Simulation summary

With r2SCAN with spin–orbit coupling, we obtain for Mn2Na14O9 [No. 147] a magnetocrystalline anisotropy constant of -0.0001 MJ/m³ and a magnetic anisotropy energy (MAE) of -0.0001 meV per magnetic atom.
Calculations on 197Au Mössbauer spectroscopy of AuTi2Zr [No. 40] with r²SCAN yield an Au quadrupole splitting of 0.16 mm/s, a main component V_zz of the EFG tensor at Au of 1.46 ×10²¹ V/m² and an electric field gradient asymmetry η at the gold nucleus of 0.50.
Calculations on AgF6RhTl [No. 149] with r²SCAN yield a volume per atom of 18.0 Å3/atom.
Calculations on Fe2RhSi [P4mm] with r2SCAN with spin–orbit coupling yield a magnetocrystalline anisotropy constant of 0.27 MJ/m³, a magnetic anisotropy energy (MAE) of 0.041 meV per magnetic atom, a μ₀H_a of 0.55 T, a dimensionless magnetic hardness (κ) of 0.47 and a theoretical maximum energy product of 304 kJ/m³.
With r2SCAN with HSE06 band edges, we obtain for O_i in Hf2MgO5 [No. 63] a charge-state transition level (2+/1+) referenced to the VBM of 0.45 eV.
With r²SCAN, we obtain for CrIr2Ru [No. 25] a Néel point of 865 K, a mean-field critical temperature of 1190 K, a Curie-Weiss temperature θ_CW of -625 K, a magnon bandwidth W of 592 meV, a spin-wave velocity along the fastest direction of 190 km/s and a lowest magnon velocity of 140 km/s.
With r2SCAN with spin–orbit coupling, we obtain for MoCoZn2 [P4mm] a magnetocrystalline anisotropy constant of 0.036 MJ/m³ and a magnetic anisotropy energy (MAE) of 0.012 meV per magnetic atom.
With DD-RSH-CAM, we obtain for Cu_Zn in Cu2In2S5Zn [No. 8] a charge-state transition level (1+/0) referenced to the VBM of 0.38 eV, a charge-state transition level (1+/0) under the CBM of 1.29 eV, a charge-state transition level (0/1−) referenced to the VBM of 0.99 eV and a charge-state transition level (0/1−) under the CBM of 0.68 eV.
With r²SCAN, we obtain for Ba2YTiO6 [Fm-3m] a spin-wave stiffness of 700 meV Å² and an exchange stiffness A of 1.9 pJ/m.
Calculations on V_Mg in Cd2Mg2SeTe3 [No. 5] with DD-RSH-CAM (remark: further charges may be stable) yield a charge-state transition level (3+/2+) referenced to the VBM of 0.09 eV.
With DD-RSH-CAM, we obtain for v_O in O5TaV [No. 14] (site 4e at 0.01 0.52 0.26) (remark: further charges may be stable) a charge-state transition level (2+/1+) referenced to the VBM of 3.19 eV and a charge-state transition level (2+/1+) under the CBM of 1.94 eV.
Calculations on CrPd9Zn2 [No. 123] with r2SCAN with spin–orbit coupling yield a chromium orbital moment m_orb for S ∥ c of 0.009 μB and an orbital magnetic moment of chromium with spins along the a axis of 0.016 μB.
Calculations on Co3Mg2P [No. 194] with r2SCAN with spin–orbit coupling yield a magnetocrystalline anisotropy constant of 1.00 MJ/m³ and a magnetic anisotropy energy (MAE) of 0.16 meV per magnetic atom.
With HSE06, we obtain for P_Te in AgIn3P2Te2 [No. 115] a charge-state transition level (0/1−) referenced to the VBM of 0.53 eV and a charge-state transition level (0/1−) under the CBM of 0.19 eV.
Calculations on Ba2InSbSe5 [No. 36] with r2SCAN with spin–orbit coupling (remark: The undoped crystal's own electrons and holes change the coefficient by 10 μV/K or more up to 10¹⁸ per cm³ at 900 K, and the second set's often at heavier doping and lower temperature too. Those values hang on the gap, and on giving electrons and holes the same relaxation time. r2SCAN usually makes a gap too narrow. HSE06 gives these bands a gap of 1.45 eV) yield a Seebeck coefficient along c at zero doping and T = 600 K of -40 uV/K and a Seebeck coefficient along c at zero doping and T = 900 K of 143 uV/K.
Calculations on 197Au Mössbauer spectroscopy of AuHfSc [No. 12] with r²SCAN yield an Au quadrupole splitting of 0.86 mm/s, a main component V_zz of the EFG tensor at Au of 7.16 ×10²¹ V/m² and an electric field gradient asymmetry η at the gold nucleus of 0.94.
Calculations on CrLiO4Pb [No. 74] with r²SCAN yield a Néel point of 93 K, a mean-field critical temperature of 121 K, a Curie-Weiss temperature θ_CW of -132 K, a magnon bandwidth W of 22 meV, a spin-wave velocity along the fastest direction of 15 km/s and a lowest magnon velocity of 5.6 km/s.
Calculations on Co_Ti in tialite (Al2O5Ti) with r2SCAN with HSE06 band edges yield a number of unpaired electrons in the +3 charge state of 2.
With r²SCAN, we obtain for SrIr4Sn6 [I-42m] a main component V_zz of the EFG tensor at Ir of 7.82 ×10²¹ V/m² and an electric field gradient asymmetry η at the iridium nucleus of 0.66.
Calculations on the Ra(110)/Bi4Ge3O12(110) contact with r2SCAN+rVV10 with HSE06 band edges (remark: this method failed a lab check: a barrier's change between two metals on one substrate) yield an n-SBH of 0.74 eV.
With r²SCAN, we obtain for IrTa14W [No. 65] an electric field gradient asymmetry η at the tungsten nucleus of 0.11, a main component V_zz of the EFG tensor at Ir of 4.24 ×10²¹ V/m², an electric field gradient asymmetry η at the iridium nucleus of 0.93, an absolute value of eQV_zz/h at the iridium nucleus of 83.7 MHz and a position of the highest-frequency peak in the iridium NQR spectrum of 47.5 MHz.
With r²SCAN, we obtain for In4Sr9 [No. 87] a net spin moment of 0.00 Bohr magnetons per atom.
Calculations on Ca4HoO(BO3)3 [Cm] (at 300 K) with r²SCAN yield a four-phonon scattering as a percentage of all scattering of heat-carrying phonons of 23 and a percentage of lattice thermal conductivity from wave-like tunnelling of 30.
With r2SCAN+U, we obtain for In2CrVO6 [R3] a one-dimensional r.m.s. amplitude of vibration of indium atoms at 298 K of 0.065 Å, a one-dimensional r.m.s. amplitude of vibration of chromium atoms at 298 K of 0.058 Å, a one-dimensional r.m.s. amplitude of vibration of vanadium atoms at 298 K of 0.060 Å and a one-dimensional r.m.s. amplitude of vibration of oxygen atoms at 298 K of 0.073 Å.